Calculated properties

| compound | case | theory | remark | electron barrier (interface that the polarization points away from) [eV] | electron barrier (interface that the polarization points toward) [eV] | hole barrier (interface that the polarization points away from) [eV] | hole barrier (interface that the polarization points toward) [eV] |
|---|---|---|---|---|---|---|---|
| ferroelectric Pca2_1 Hf0.5Zr0.5O2(001) film sandwiched between Ti-terminated TiN(111) electrodes under short-circuit conditions | 8 cation planes thick, ordered alloy, rock-salt TiN strained to fit the film, abrupt single-domain model, polarization counted from cubic fluorite, with 1/6 O removed for each outermost cation at its top interface, polarized toward the top interface | PBEsol on r2SCAN+rVV10 geometries | the same calculation in HSE06 missed its lab check; a band edge is near the Fermi level in r2SCAN+rVV10, so carriers may spill into the film | 0.70 | 0.27 | 3.32 | 3.75 |
| ferroelectric Pca2_1 HfO2(111) film sandwiched between N-terminated WN(0001) electrodes under short-circuit conditions | 6 cation layers thick, NiAs-type WN strained to match the film, abrupt interfaces, single domain, polarization referenced to cubic fluorite | PBEsol with a finer k-mesh on r2SCAN+rVV10 geometries | the same calculation in HSE06 missed its lab check; the electrode is strained by up to 5.0%; an electrode reconstructed | 1.76 | 2.58 | 2.60 | 1.78 |
| short-circuited TiN(001)/BaTiO3(001)/TiN(001) heterostructure with BaTiO3 in the tetragonal P4mm phase | 17 cation planes thick, ending in TiO2, rock-salt TiN strained to fit the film, abrupt single-domain model | TASK on r2SCAN+rVV10 geometries | the same calculation in HSE06 missed its lab check; the electrode is strained by up to 6.1%; carriers spilled into the film in r2SCAN+rVV10, so barriers and fields reflect a pinned band edge, not the interface | -0.04 | -0.23 | 2.65 | 2.84 |
| short-circuited VN(001)/KNbO3(001)/VN(001) heterostructure with KNbO3 in the tetragonal P4mm phase | 17 cation planes thick, ending in NbO2, rock-salt VN strained to fit the film, abrupt single-domain model | RPBE on r2SCAN+rVV10 geometries | the same calculation in HSE06 missed its lab check; sensitive to the k-mesh; carriers spilled into the film in r2SCAN+rVV10, so barriers and fields reflect a pinned band edge, not the interface | -0.35 | -0.38 | 1.99 | 2.02 |
| a shorted capacitor of wurtzite Al0.75Y0.25N (0001) between Cu(111) electrodes | 8 cation planes thick, ordered alloy with zigzag chains of the rarer cation, fcc Cu strained to fit the film, abrupt single-domain model | r2SCAN+rVV10 | the same calculation in HSE06 missed its lab check | 1.53 | 1.64 | 1.76 | 1.65 |
| MFM capacitor at 0 V (ferroelectric: tetragonal P4mm PbTiO3 (001), both electrodes: Pt (001)) | abrupt interfaces, fcc Pt metal strained to match a single-domain, PbO-terminated film of 17 cation planes, biaxial film strain -3% | PBEsol on r2SCAN+rVV10 geometries | the same calculation in HSE06 missed its lab check; a band edge may be pinned at the Fermi level | 1.46 | 0.74 | 0.27 | 0.99 |
| a shorted capacitor of tetragonal (P4mm) PbZr0.5Ti0.5O3 (001) between SrO-ended SrIrO3(001) electrodes | 17 cation planes thick, ending in (Zr,Ti)O2, ordered alloy, cubic perovskite SrIrO3 strained to fit the film, abrupt single-domain model | RPBE on r2SCAN+rVV10 geometries | the same calculation in HSE06 missed its lab check; sensitive to spin; a band edge is near the Fermi level in r2SCAN+rVV10, so carriers may spill into the film | 1.98 | 0.02 | 0.54 | 2.51 |
| a shorted capacitor of tetragonal (P4mm) BaTiO3 (001) between SrO-ended SrRuO3(001) electrodes | 17 cation planes thick, ending in TiO2, cubic perovskite SrRuO3 strained to fit the film, abrupt single-domain model, with Al in place of all the outermost cations at its top interface, polarized toward the top interface | PBEsol with a finer k-mesh on r2SCAN+rVV10 geometries | the same calculation in HSE06 missed its lab check; sensitive to spin | 0.99 | 0.97 | 0.84 | 0.85 |